clean Ta(110), surface Ta atom (bonded to 10 Ta, and to S of the adsorbate; 0.1 Å above the adsorbate-free surface's top heavy atom; one of 2 alike) beside intact adsorbed EtSH, coverage 0.81 per nm²
functional: r2SCAN on r2SCAN+rVV10 geometries
remark: at best metastable, as a reacted form is lower
atoms-in-molecules (AIM) charge on Ta in the ground state: 0.15 e
Bader charge of Ta with the core hole (hole charge included): -0.58 e